Calculated properties

| Formula | Symmetry | Case | Theory | Remark | Result |
|---|---|---|---|---|---|
| Bi2 Pt1 Se1 | R3̄m, no. 166 | (112̄0) face, 7.9 Å thick | HISS | - | electronic density of states near the Fermi level (within about 0.2 eV) 0.442 states/eV per atom |
| SrScIn | - | (100) film, about 7 Å thick (on the ordered crystal's own axes), with Mg for the outermost In | TM | - | electronic density of states near the Fermi level (within about 0.2 eV) 1.334 states/eV per atom |
| MnPdGa2 | P4/mmm | (110) surface, 7.9 Å film | HSE12s | - | electronic density of states near the Fermi level (within about 0.2 eV) 0.298 states/eV per atom; spin polarisation near the Fermi level -14.65 %; maximum atom-resolved spin moment 4.213 μB |
| Au1 Ca1 Ga1 In1 | Cmc2₁, no. 36 | (010) face, 5.3 Å thick | PBEsol | - | electronic density of states near the Fermi level (within about 0.2 eV) 0.669 states/eV per atom |
| Ga1 In1 La1 Y1 | P4mm, no. 99 | (110) face, 5.2 Å thick | optPBE-vdW | - | electronic density of states near the Fermi level (within about 0.2 eV) 0.985 states/eV per atom |
| Ta5Ru | - | (010) film, about 14 Å thick ({110} on the underlying cubic axes), with Nb for the outermost Ta | r2SCAN | - | electronic density of states near the Fermi level (within about 0.2 eV) 0.857 states/eV per atom |
| Mo2 Si6 Ta1 | C2/m, no. 12 | (100) face, 17.8 Å thick | r2SCAN+rVV10 | - | electronic density of states near the Fermi level (within about 0.2 eV) 0.300 states/eV per atom |
| Cl1 Sc1 | R3̄m, no. 166 | - | vdW-DF-C09 | - | electronic density of states near the Fermi level (within about 0.2 eV) 1.768 states/eV per atom; ⟨v_F⟩ 0.956 10⁵ m/s |
| Au1 Nb2 | P4/nmm, no. 129 | (100) face, 10.1 Å thick | PBEsol | - | electronic density of states near the Fermi level (within about 0.2 eV) 0.956 states/eV per atom |
| Au4 Ca1 Pd2 | I4/mmm, no. 139 | (101) face, 4.2 Å thick | rev-vdW-DF2 | doubtful | electronic density of states near the Fermi level (within about 0.2 eV) 0.428 states/eV per atom |
| Ca2 Pd6 Sn1 | P3̄m1, no. 164 | - | LDA | - | electronic density of states near the Fermi level (within about 0.2 eV) 0.406 states/eV per atom |
| B4 Ni1 | R3̄m, no. 166 | - | PBEsol | - | electronic density of states near the Fermi level (within about 0.2 eV) 0.176 states/eV per atom; G_H 165.7 GPa; E_VRH 410.6 GPa; elastic stiffness constant C11 404.4 GPa; elastic stiffness constant C12 134.3 GPa; elastic stiffness constant C13 189.2 GPa |